Q: What does HSE06@PBE give for a nanosheet of As2Te3?
A: The electron affinity is 3.40 eV.

Q: What does PBEsol give for Pb2GaVO6 [P4/mmm] (at 8 GPa) (remark: doubtful: the k-mesh, or the interpolation on it, may be too coarse)?
A: The density of states N(E) averaged over approximately EF ± 0.2 eV is 0.072 states/eV per atom.

Task: estimate the LDA result for trigonal Si4C3Ge [P3m1] (at 4.5 GPa).
Answer: density of states N(E) averaged over approximately EF ± 0.2 eV 0.217 states/eV per atom

Q: What does PBEsol give for rhombohedral ordered In0.2Al0.8Sb [R3m]?
A: The mh* (harmonic average over directions) is 0.158 m_0.

Q: What does PET-MAD-S 1.6 (machine-learned potential) give for orthorhombic ordered Ta0.75Nb0.25C [Pmmm]?
A: The V/N is 11.1 Å^3/atom.

Task: estimate the PBE result for a nanosheet of lead oxide PbO (+3% uniaxial strain in its plane, at right angles to a shortest lattice vector, other dimensions held).
Answer: electron affinity 2.12 eV

Q: What does PBEsol give for CoPdSi2 [P21] (-1% biaxial strain in the (001) plane)?
A: The density of states N(E) averaged over approximately EF ± 0.2 eV is 0.414 states/eV per atom, the E_strain is 1.768 meV per atom and the mean in-plane stress σ∥ (positive = tensile) is -2.238 GPa.

Q: What does MACE-MPA-0+D3(BJ) (machine-learned potential) give for trigonal ordered In0.125Ga0.875Se [P3m1] (-1.5% biaxial strain in the (0001) plane)?
A: The V/N is 24.7 Å^3/atom.

Task: estimate the PBEsol result for orthorhombic ordered Sn0.5Si0.5O2 [Cmmm] (+1.5% biaxial strain in the (001) plane).
Answer: static dielectric constant ε0 13.2

Task: estimate the PET-MAD-S 1.6 (machine-learned potential) result for SnGe5N8 [Pm].
Answer: lowest optical-branch frequency at the BZ center (negative for an imaginary mode) 83.95 cm⁻¹

Task: estimate the PBE result for trigonal TiSiC2 [P3m1] (P3m1 order with 38% unlike pairs).
Answer: ρ 3.506 g/cm3, mean nearest-neighbor separation 1.938 Å, a 3.212 Å and c 21.20 Å

Task: estimate the HSE06@PBE result for monoclinic MgSiO3 [Cm].
Answer: calculated VBM–CBM gap 3.61 eV
In experiments on MgSiO3 (enstatite, Pbca), the band gap is 8.8 eV (300 K, normal-incidence specular reflectance).